Calculated properties

Q: What does r²SCAN give for Al2Ca6FN (Fm-3m)?
A: The principal component of the electric field gradient at the calcium site is -2.42 ×10²¹ V/m², the electric field gradient asymmetry η at the calcium nucleus is 0.00, the magnitude of the Ca quadrupole coupling constant is 2.39 MHz, the highest pure quadrupole resonance frequency of calcium is 0.511 MHz, the principal component of the electric field gradient at the aluminum site is 0.00 ×10²¹ V/m² and the principal component of the electric field gradient at the nitrogen site is 0.00 ×10²¹ V/m².

Q: What does r²SCAN+rVV10 give for C5H3AgBrNO3S (C2/c)?
A: The principal component of the electric field gradient at the silver site is 14.1 ×10²¹ V/m², the electric field gradient asymmetry η at the silver nucleus is 0.94, the principal component of the electric field gradient at the nitrogen site is -7.19 ×10²¹ V/m², the electric field gradient asymmetry η at the nitrogen nucleus is 0.21, the magnitude of the N quadrupole coupling constant is 3.55 MHz and the highest pure quadrupole resonance frequency of nitrogen is 2.85 MHz.

Q: What does r²SCAN+rVV10 give for stannite CdCu2GeTe4?
A: The principal component of the electric field gradient at the copper site is -0.53 ×10²¹ V/m², the electric field gradient asymmetry η at the copper nucleus is 0.00, the magnitude of the Cu quadrupole coupling constant is 2.83 MHz, the highest pure quadrupole resonance frequency of copper is 1.41 MHz, the principal component of the electric field gradient at the cadmium site is 1.91 ×10²¹ V/m² and the electric field gradient asymmetry η at the cadmium nucleus is 0.00.

Task: estimate the r²SCAN result for BiIrMg2O8 (Cmmm).
Answer: principal component of the electric field gradient at the bismuth site -56.6 ×10²¹ V/m², electric field gradient asymmetry η at the bismuth nucleus 0.95, magnitude of the Bi quadrupole coupling constant 577 MHz, highest pure quadrupole resonance frequency of bismuth 88.8 MHz, principal component of the electric field gradient at the magnesium site 0.61 ×10²¹ V/m² and electric field gradient asymmetry η at the magnesium nucleus 0.23

Q: What does r²SCAN give for BaRuAsF (P4/nmm)?
A: The principal component of the electric field gradient at the barium site is -7.79 ×10²¹ V/m², the electric field gradient asymmetry η at the barium nucleus is 0.00, the magnitude of the Ba quadrupole coupling constant is 44.5 MHz, the highest pure quadrupole resonance frequency of barium is 22.2 MHz, the principal component of the electric field gradient at the ruthenium site is 3.18 ×10²¹ V/m² and the electric field gradient asymmetry η at the ruthenium nucleus is 0.00.

Q: What does r²SCAN give for Al7La2Ni (I4_1md)?
A: The principal component of the electric field gradient at the nickel site is 0.88 ×10²¹ V/m², the electric field gradient asymmetry η at the nickel nucleus is 0.42, the magnitude of the Ni quadrupole coupling constant is 3.44 MHz and the highest pure quadrupole resonance frequency of nickel is 1.77 MHz.

Q: What does r²SCAN give for SrLaCu (Pmma)?
A: The principal component of the electric field gradient at the strontium site is 3.39 ×10²¹ V/m², the electric field gradient asymmetry η at the strontium nucleus is 0.39, the magnitude of the Sr quadrupole coupling constant is 25.0 MHz, the highest pure quadrupole resonance frequency of strontium is 4.11 MHz, the principal component of the electric field gradient at the lanthanum site is -8.44 ×10²¹ V/m² and the electric field gradient asymmetry η at the lanthanum nucleus is 0.68.

Task: estimate the r²SCAN result for MoNiAs (Pnma).
Answer: principal component of the electric field gradient at the molybdenum site -5.30 ×10²¹ V/m², electric field gradient asymmetry η at the molybdenum nucleus 0.05, magnitude of the Mo quadrupole coupling constant 2.82 MHz, highest pure quadrupole resonance frequency of molybdenum 0.845 MHz, principal component of the electric field gradient at the nickel site 2.14 ×10²¹ V/m² and electric field gradient asymmetry η at the nickel nucleus 0.56

Q: What does r²SCAN+rVV10 give for spinel CdSc2Se4?
A: The principal component of the electric field gradient at the cadmium site is 0.00 ×10²¹ V/m², the principal component of the electric field gradient at the scandium site is 0.03 ×10²¹ V/m², the electric field gradient asymmetry η at the scandium nucleus is 0.00, the magnitude of the Sc quadrupole coupling constant is 0.159 MHz, the highest pure quadrupole resonance frequency of scandium is 0.034 MHz and the principal component of the electric field gradient at the selenium site is 10.2 ×10²¹ V/m².

Task: estimate the r²SCAN result for Fe2InSc2 (C2/m).
Answer: principal component of the electric field gradient at the scandium site -0.62 ×10²¹ V/m², electric field gradient asymmetry η at the scandium nucleus 0.87, magnitude of the Sc quadrupole coupling constant 3.29 MHz, highest pure quadrupole resonance frequency of scandium 0.647 MHz, principal component of the electric field gradient at the iron site -3.54 ×10²¹ V/m² and electric field gradient asymmetry η at the iron nucleus 0.18

Task: estimate the r²SCAN result for nordenskiöldine (B2CaO6Sn).
Answer: principal component of the electric field gradient at the calcium site -2.22 ×10²¹ V/m², electric field gradient asymmetry η at the calcium nucleus 0.00, magnitude of the Ca quadrupole coupling constant 2.19 MHz, highest pure quadrupole resonance frequency of calcium 0.470 MHz, principal component of the electric field gradient at the tin site -0.80 ×10²¹ V/m² and electric field gradient asymmetry η at the tin nucleus 0.00

Q: What does r²SCAN give for CaPbSiO5 (C2/c)?
A: The principal component of the electric field gradient at the calcium site is 6.28 ×10²¹ V/m², the electric field gradient asymmetry η at the calcium nucleus is 0.72, the magnitude of the Ca quadrupole coupling constant is 6.20 MHz, the highest pure quadrupole resonance frequency of calcium is 1.26 MHz, the principal component of the electric field gradient at the lead site is -35.4 ×10²¹ V/m² and the electric field gradient asymmetry η at the lead nucleus is 0.03.

Q: What does r²SCAN give for N4ScTi3 (Cmmm)?
A: The principal component of the electric field gradient at the scandium site is 0.16 ×10²¹ V/m², the electric field gradient asymmetry η at the scandium nucleus is 0.61, the magnitude of the Sc quadrupole coupling constant is 0.872 MHz and the highest pure quadrupole resonance frequency of scandium is 0.179 MHz.

Task: estimate the r²SCAN+rVV10 result for Ca6SSe5 (C2/m).
Answer: principal component of the electric field gradient at the sulfur site 0.038 ×10²¹ V/m², electric field gradient asymmetry η at the sulfur nucleus 0.11, magnitude of the S quadrupole coupling constant 0.064 MHz and highest pure quadrupole resonance frequency of sulfur 0.032 MHz

Q: What does r²SCAN give for Al2Ni8Si (C2/m)?
A: The principal component of the electric field gradient at the aluminum site is -0.86 ×10²¹ V/m², the electric field gradient asymmetry η at the aluminum nucleus is 0.56, the magnitude of the Al quadrupole coupling constant is 3.06 MHz, the highest pure quadrupole resonance frequency of aluminum is 0.871 MHz, the principal component of the electric field gradient at the silicon site is -1.52 ×10²¹ V/m² and the electric field gradient asymmetry η at the silicon nucleus is 0.29.

Task: estimate the r²SCAN result for Pt2Sc3Zn3 (P-62m).
Answer: principal component of the electric field gradient at the scandium site 4.61 ×10²¹ V/m², electric field gradient asymmetry η at the scandium nucleus 0.03, magnitude of the Sc quadrupole coupling constant 24.5 MHz, highest pure quadrupole resonance frequency of scandium 5.25 MHz, principal component of the electric field gradient at the zinc site 6.24 ×10²¹ V/m² and electric field gradient asymmetry η at the zinc nucleus 0.54